DFT results

CaTcF₆(001) surface in Fm3̄m, 8.3 Å thick film
functional: LDA
surface energy: 0.4 J m-2

TiNbMo₄Ru₂(112̄0) surface in R3̄m, 6.6 Å thick film
functional: PBEsol
surface energy: 2.7 J m-2

Sr₂HfSnO₆(100) surface in I4/m, 11.4 Å thick film
functional: SevenNet-0 (machine-learned potential)
surface energy: 1.1 J m-2

PbAl₂ZrO₆(112̄0) surface in P3̄m1, 6.9 Å thick film
functional: r²SCAN
surface energy: 0.5 J m-2

TiWCu(100) surface in P4/nmm, 6.3 Å thick film
functional: PBEsol
surface energy: 3.1 J m-2

Mn3Si in Pmmn, (001) surface, 4.2 Å film
functional: r²SCAN
remark: doubtful: it includes the strain energy of another functional's geometry
surface energy: 2.1 J m-2

CsRhSe₂(112̄0) surface in R3m, 3.9 Å thick film
functional: PBEsol
surface energy: 0.4 J m-2

ZnTiN2 in Pna21, (010) surface, 13.0 Å film
functional: HSE06
surface energy: 1.7 J m-2

monoclinic V6C5 in C2/m, (110) surface, 8.4 Å film
functional: HSE06
remark: doubtful: it includes the strain energy of another functional's geometry
surface energy: 3.1 J m-2

MgCuP(001) surface in P4/nmm, 6.1 Å thick film
functional: PET-MAD-S 1.6 (machine-learned potential)
surface energy: 0.9 J m-2

ZrIrPdAl in F-43m, (110) surface, 6.7 Å film
functional: r²SCAN
surface energy: 1.6 J m-2

ordered Mg₀.₂₅Cd₀.₇₅S₀.₂₅Te₀.₇₅(112̄0) surface in R3m, 11.2 Å thick film
functional: HISS
remark: doubtful: it includes the strain energy of another functional's geometry
surface energy: 0.3 J m-2